Relaxed structures from a DFT study of a Si vacancy near the interface of Al2O3 on Si(001)

They can include metastable forms and reference structures, such as a clean host or a free molecule. Learned potentials proposed many of the starting structures, and made any amorphous part.

A periodic cell (Al108H8O186Si207, charge -1, net moment 1 μB), relaxed in HSE06:
509
Lattice="10.8885 10.8885 0 -10.8885 10.8885 0 0.0498 0.3116 31.9149" pbc="T T T"
O 1.439 4.233 0.092
O 4.037 7.098 0.137
O 1.49 15.14 0.116
O -6.842 7.084 0.158
Si 5.113 5.93 0.549
Si -4.871 10.422 0.519
Si 6.022 10.445 0.529
Si -2.497 2.594 0.574
Si 0.235 5.294 0.558
Si -5.763 5.916 0.564
Si -2.505 13.475 0.563
Si 0.259 16.181 0.557
Si -0.172 0.472 0.708
Si 2.558 3.191 0.744
Si -7.843 8.244 0.743
Si 3.04 8.251 0.743
Si -3.138 8.766 0.688
Si 7.758 8.798 0.695
Si -0.175 11.35 0.698
Si 2.595 14.076 0.756
Si 1.386 6.96 1.836
Si 1.392 17.849 1.839
Si -1.314 4.174 1.919
Si -4.071 6.971 1.881
Si 6.812 6.992 1.854
Si -1.378 9.716 1.912
Si 9.516 9.737 1.935
Si -4.009 12.229 1.854
Si 6.906 12.239 1.881
Si -1.318 15.064 1.893
Si 1.435 1.564 2.015
Si 4.115 4.352 2.003
Si -6.574 9.675 2.019
Si 4.318 9.683 2.011
Si 1.441 12.451 1.994
Si 4.166 15.222 2.039
Si -2.659 5.6 3.223
Si 0.056 8.331 3.205
Si -5.377 13.724 3.177
Si -2.684 16.488 3.179
Si 0.049 19.211 3.205
Si 2.716 5.664 3.342
Si -8.039 11.04 3.268
Si 2.875 11.071 3.255
Si 0.011 13.757 3.346
Si 5.615 13.75 3.25
Si 2.732 16.544 3.333
Si 0.018 2.875 3.378
Si -5.341 8.27 3.396
Si 5.557 8.287 3.39
Si -2.675 11.037 3.37
Si 8.241 11.067 3.412
Si -1.306 6.974 4.601
Si -9.45 9.664 4.587
Si 1.441 9.712 4.558
Si -6.754 12.438 4.638
Si 4.2 12.443 4.629
Si -4.037 15.113 4.553
Si -1.326 17.85 4.576
Si -3.883 4.209 4.699
Si 1.396 4.264 4.695
Si -6.752 6.942 4.7
Si 4.116 6.982 4.685
Si -4.004 9.652 4.722
Si 6.902 9.658 4.726
Si -1.323 12.407 4.703
Si 1.397 15.14 4.661
Si -1.273 1.519 4.771
Si 2.712 2.842 6.04
Si -5.349 5.556 5.987
Si 5.479 5.561 5.959
Si 0.066 5.66 6.033
Si -8.12 8.317 6
Si -2.631 8.301 6.032
Si 2.794 8.411 5.979
Si -10.777 11.003 6.02
Si 0.083 11.037 5.976
Si -5.407 11.051 6.004
Si 5.557 11.096 6.023
Si -2.704 13.793 5.995
Si 2.795 13.775 5.984
Si 0.028 16.505 5.985
Si -2.637 19.169 6.031
Si -2.445 2.938 6.234
Si 4.094 4.238 7.322
Si 6.839 6.92 7.337
Si 1.438 7.062 7.319
Si -1.279 9.699 7.349
Si 1.428 12.404 7.34
Si -1.331 15.142 7.348
Si 4.163 15.115 7.345
Si -3.995 6.915 7.358
Si -6.766 9.669 7.354
Si 4.159 9.733 7.355
Si -4.058 12.426 7.36
Si 6.939 12.429 7.411
Si 1.405 17.848 7.355
Si -1.28 20.55 7.356
Si 1.323 1.514 7.46
Si -0.943 4.312 7.7
Si 2.699 5.598 8.649
Si -5.383 8.297 8.694
Si 5.473 8.297 8.689
Si 0.057 8.362 8.72
Si -8.155 11.004 8.696
Si 8.29 11.034 8.75
Si -2.663 11.059 8.691
Si 2.774 11.053 8.72
Si -5.45 13.782 8.695
Si 0.038 13.761 8.691
Si 5.519 13.782 8.717
Si -2.691 16.478 8.72
Si 2.793 16.476 8.69
Si 0.058 19.204 8.722
Si -2.613 5.611 8.757
Si 1 4.235 9.627
Si -1.136 1.556 9.95
Si 4.089 6.927 10.042
Si -4.052 9.71 10.035
Si 6.875 9.651 10.034
Si -6.842 12.419 10.009
Si 4.146 12.413 10.043
Si 1.413 15.121 10.034
Si -3.987 4.225 10.08
Si -6.735 6.933 10.071
Si -1.357 7.074 10.084
Si -9.496 9.662 10.106
Si 1.4 9.706 10.093
Si -1.322 12.411 10.085
Si -4.069 15.118 10.056
Si -1.327 17.862 10.053
Si 2.485 2.88 11.148
Si -0.005 5.616 11.291
Si -5.42 11.102 11.347
Si -2.631 2.793 11.364
Si -5.328 5.603 11.437
Si 5.478 5.596 11.418
Si -8.124 8.28 11.418
Si 2.752 8.299 11.407
Si 8.191 8.295 11.443
Si 10.862 11.004 11.446
Si 5.536 11.057 11.359
Si 2.758 13.742 11.39
Si -2.731 13.756 11.429
Si 0.044 16.498 11.368
Si -2.714 8.391 11.461
Si 0.027 11.05 11.476
Si 3.998 4.156 12.541
Si 1.35 1.521 12.736
Si -1.368 4.289 12.658
Si 1.354 6.917 12.725
Si -6.719 9.692 12.659
Si 4.182 9.685 12.656
Si 4.177 15.071 12.691
Si -1.36 15.179 12.694
Si 9.507 9.655 12.845
Si -4.094 12.388 12.812
Si 1.407 12.419 12.811
Si 6.862 12.376 12.799
Si -4.023 17.827 12.837
Si 1.38 17.814 12.782
Si -3.992 6.98 12.851
Si -1.381 9.722 12.859
Si -0.069 2.947 14.02
Si 2.787 5.512 13.962
Si -8.06 11.015 14.011
Si 2.858 10.988 14.049
Si 2.828 16.404 14.004
Si -0.027 8.27 14.13
Si -5.377 8.431 14.096
Si 5.512 8.414 14.092
Si 5.469 13.744 14.146
Si -5.538 13.77 14.071
Si -0.055 13.84 14.051
Si -2.612 5.567 14.2
Si -2.638 16.448 14.211
Si -0.026 19.148 14.163
Si 8.144 11.026 14.258
Si -2.765 11.071 14.272
Si 4.13 6.95 15.226
Si 1.419 4.186 15.333
Si -6.742 6.971 15.257
Si -9.457 9.677 15.33
Si 1.434 9.658 15.334
Si 1.44 15.082 15.353
Si -1.402 1.657 15.493
Si -6.81 12.369 15.517
Si 4.103 12.366 15.537
Si -1.402 12.562 15.514
Si -4.119 15.072 15.465
Si 6.836 15.088 15.514
Si -1.296 6.939 15.658
Si -4.13 9.692 15.7
Si 6.761 9.679 15.699
Si -1.309 17.812 15.676
Si 0.455 0.606 16.379
Si 0.457 11.487 16.378
Si 2.142 2.287 16.539
Si 2.152 13.169 16.544
Si -5.189 5.907 16.631
Si 5.673 5.893 16.617
Si 2.663 8.119 16.593
Si 2.662 19.03 16.599
Si 0.51 5.798 16.74
Si 0.512 16.694 16.75
Si -2.915 8.108 17.007
Si -2.974 13.625 17.007
Si 7.954 13.616 17.027
Si -2.934 18.979 17.016
O 1.559 7.011 17.141
Si -5.309 11.327 17.065
Si 5.595 11.321 17.073
O 1.549 17.922 17.136
O -4.039 6.92 17.275
O -4.063 17.789 17.265
O -3.935 12.27 17.488
O 6.966 12.271 17.496
H 4.899 5.335 17.744
H 0.15 0.316 17.811
O -7.317 8.715 17.793
O 3.58 8.695 17.779
H 0.162 11.193 17.811
H 4.927 16.24 17.759
O 2.168 2.359 18.206
O 0.434 5.042 18.196
O 2.171 13.242 18.21
O 0.446 15.936 18.206
O 8.493 8.737 18.392
O -2.368 8.757 18.377
O -2.661 14.261 18.434
O -2.611 3.337 18.465
O -5.704 11.273 18.706
O 5.198 11.268 18.713
Al 1.061 3.625 19.232
Al 1.07 14.512 19.237
O -9.411 10.035 19.29
O 1.492 10.033 19.29
Al -9.285 11.743 19.263
Al 1.608 11.743 19.27
Al -7.169 8.267 19.447
Al 3.717 8.27 19.441
Al -3.869 11.78 19.382
Al 7.024 11.778 19.389
O 2.498 4.665 19.598
O -5.473 7.603 19.623
O 5.415 7.609 19.619
O -2.111 11.5 19.592
O 8.78 11.488 19.598
O 2.504 15.552 19.602
O 0.341 2.052 19.677
Al 1.153 6.044 19.738
O 0.343 12.94 19.678
Al 1.157 16.93 19.746
O -5.475 15.585 19.829
O 5.415 15.583 19.831
O -2.972 5.606 19.86
Al -2.245 9.634 19.914
Al 8.636 9.628 19.924
O -2.978 16.503 19.858
Al -4.632 6.149 20.049
O 2.238 7.473 19.993
Al -4.637 17.043 20.044
O 2.238 18.361 19.997
Al -3.256 3.769 20.134
O -0.203 7.201 20.092
Al -3.276 14.665 20.121
O -0.203 18.085 20.096
O -3.984 10.164 20.287
O 6.901 10.168 20.308
O -4.317 13.179 20.302
O 6.58 13.178 20.31
Al 0.85 8.777 20.351
Al -6.448 11.109 20.391
Al 4.445 11.107 20.393
Al 0.848 19.665 20.352
O -7.995 11.949 20.484
O 2.901 11.952 20.485
Al -1.058 1.593 20.619
Al 3.902 4.421 20.578
O 0.275 4.672 20.565
Al -1.061 12.489 20.618
Al 3.906 15.311 20.583
O 0.285 15.555 20.573
Al -1.771 6.627 20.699
O -6.608 9.415 20.674
O 4.276 9.414 20.675
Al -1.777 17.521 20.696
O -0.728 9.622 20.802
O -0.732 20.501 20.808
Al -4.872 8.731 20.952
Al 6.01 8.727 20.96
O -2.816 8.103 21.075
O -1.834 14.018 21.135
O -2.819 18.993 21.084
O -1.822 3.123 21.153
O -6.756 13.916 21.631
O 4.141 13.919 21.637
O -4.768 6.591 21.799
O 6.113 6.598 21.795
O -5.659 11.615 21.908
O 5.222 11.619 21.915
O -0.275 0.919 22.033
O 3.412 5.487 22.011
O -0.281 11.813 22.034
Al -8.08 12.784 22.046
O 3.415 16.378 22.014
Al -0.448 4.428 22.135
O 1.369 9.196 22.111
Al 2.827 12.779 22.052
Al -5.036 13.381 22.055
Al 5.857 13.382 22.06
O -3.962 14.937 22.051
O 6.935 14.933 22.056
Al -0.452 15.334 22.136
O 1.371 20.084 22.114
O -1.8 5.685 22.227
O -1.803 16.58 22.224
O 1.53 3.107 22.378
O 1.545 13.988 22.387
Al -0.249 10.029 22.511
Al -0.249 20.915 22.513
O -4.674 9.136 22.721
O 6.203 9.135 22.729
Al 4.659 6.459 22.755
Al 4.665 17.347 22.758
Al -2.685 8.437 22.878
Al 8.205 8.436 22.885
Al -4.222 10.928 22.9
Al 6.659 10.925 22.903
O 7.364 12.55 22.905
O -3.522 12.553 22.896
Al -2.562 14.006 22.946
Al -2.56 3.112 22.96
Al 2.177 4.634 22.976
Al 2.18 15.522 22.979
Al -3.659 5.567 23.096
O 0.723 5.594 23.052
Al -3.666 16.458 23.094
O 0.726 16.486 23.053
O -0.896 8.295 23.177
O -0.894 19.186 23.186
O -6.901 7.959 23.256
O 3.981 7.957 23.258
O -2.543 10.208 23.252
O 8.339 10.206 23.253
O -8.716 11.766 23.32
O 2.177 11.758 23.316
O -0.815 3.156 23.429
Al -8.459 8.76 23.406
Al 2.423 8.757 23.405
O -0.815 14.054 23.412
Al 0.429 1.793 23.502
Al 0.439 12.696 23.487
Al 0.015 6.981 23.941
Al 0.023 17.874 23.945
O -3.233 7.146 23.955
O -5.588 13.614 23.97
O 5.299 13.614 23.976
O -5.4 16.451 23.991
O 5.493 16.451 23.995
O -3.236 18.033 23.958
O -0.139 10.812 24.236
O -0.15 21.71 24.238
O -2.919 4.345 24.304
Al -5.904 9.172 24.272
Al 4.978 9.169 24.275
O -2.918 15.236 24.297
O 2.993 4.134 24.438
O 2.996 15.027 24.443
O -5.157 10.822 24.487
O 5.723 10.821 24.491
O 1.466 7.828 24.57
O 1.473 18.721 24.574
O -7.685 9.748 24.715
O 3.194 9.739 24.724
Al -6.132 15.085 24.706
Al 4.76 15.086 24.712
Al -1.751 10.47 24.833
Al 9.128 10.474 24.834
Al -8.734 11.327 25.079
Al 2.14 11.324 25.075
Al -5.798 12.307 25.089
Al 5.083 12.305 25.095
O 1.057 2.048 25.286
O 1.053 12.943 25.274
O -0.616 6.139 25.356
O -0.613 17.03 25.356
Al -2.004 5.055 25.592
Al -3.482 7.675 25.645
Al 7.403 7.676 25.648
O -5.171 8.29 25.644
O 5.714 8.291 25.649
Al -2.004 15.946 25.587
O -2.324 9.035 25.696
O 8.56 9.037 25.696
O 3.449 12.448 25.679
O -7.43 12.452 25.681
Al 2.34 3.14 25.85
Al 2.34 14.025 25.848
Al 2.011 8.437 26.189
O -2.343 11.473 26.187
O 8.539 11.476 26.189
Al 2.012 19.323 26.196
O -3.149 6.096 26.442
O -9.436 10.22 26.441
O 1.445 10.221 26.441
O -3.146 16.985 26.442
O -6.377 15.226 26.484
O 4.516 15.226 26.489
O 1.866 4.886 26.595
O -5.004 12.892 26.571
O 5.878 12.888 26.577
O 1.869 15.773 26.599
O -1.009 4.215 26.814
O 3.48 7.434 26.761
O -1.008 15.104 26.808
O 3.482 18.319 26.76
Al 0.291 5.74 26.919
Al 0.292 16.627 26.918
Al 3.419 5.699 27.066
Al 3.423 16.586 27.069
O 0.809 7.516 27.175
Al -3.524 12.25 27.192
Al 7.361 12.251 27.198
O 0.81 18.403 27.179
Al -5.681 8.111 27.423
Al 5.205 8.113 27.428
Al -2.651 9.754 27.353
Al 8.237 9.755 27.354
O -3.628 8.283 27.667
O 7.263 8.283 27.667
O -8.115 13.762 27.723
Al -6.138 13.752 27.691
O 2.774 13.76 27.724
Al 4.751 13.754 27.699
Al -10.458 10.857 27.76
Al 0.428 10.856 27.76
O -0.942 9.724 27.944
O -0.94 20.613 27.937
Al -1.204 2.978 28.007
Al -1.202 13.868 28.003
Al -3.255 6.585 28.168
O -3.82 10.88 28.23
O 7.07 10.88 28.235
O -2.911 13.532 28.181
O 7.974 13.531 28.188
Al -3.253 17.475 28.169
O -0.257 1.519 28.343
O -5.217 6.54 28.268
O 5.673 6.54 28.265
O -0.255 12.41 28.338
O -6.178 9.423 28.388
O 4.716 9.421 28.404
O -1.44 6.893 28.541
Al -0.236 8.136 28.472
O -1.439 17.782 28.546
Al -0.237 19.027 28.474
O 0.522 5.232 28.682
O 0.521 16.116 28.678
Al 1.922 4.199 28.815
O 3.342 5.271 28.839
O -6.434 12.242 28.798
O 4.454 12.242 28.803
Al 1.923 15.086 28.812
O 3.343 16.158 28.842
O -9.071 10.953 28.948
O 1.817 10.952 28.946
Al -8.163 12.438 28.96
Al 2.725 12.437 28.962
O -5.26 14.669 28.963
O 5.628 14.668 28.971
Al -5.414 10.746 29.144
Al 5.478 10.749 29.154
O -2.907 5.225 29.293
O -2.905 16.113 29.293
Al 5.022 5.401 29.426
Al 5.022 16.29 29.433
Al -3.577 14.526 29.542
Al -1.057 5.414 29.631
Al 7.312 14.527 29.551
Al -1.053 16.301 29.63
O -0.97 3.516 29.687
O -0.971 14.402 29.685
O 1.665 2.717 29.869
O 0.575 8.616 29.861
O 1.665 13.606 29.872
O 0.567 19.514 29.863
Al -0.009 2.09 30.192
Al -0.01 12.976 30.186
Al -9.471 9.957 30.396
Al 1.416 9.955 30.39
O -5.16 10.898 30.86
O 5.738 10.924 30.869
O 0.423 11.342 31.049
O -5.363 16.461 31.045
O -10.455 11.348 31.061
O 5.527 16.455 31.053
O -0.58 6.003 31.186
H -2.664 8.694 31.224
H 8.25 8.747 31.23
O -3.33 14.056 31.165
O 7.564 14.066 31.177
O -0.549 16.883 31.178
O -8.263 9.588 31.515
O 2.613 9.604 31.526
H -7.495 13.751 31.569
H 3.421 13.759 31.567
O -1.075 2.01 31.9
O -1.079 12.891 31.897
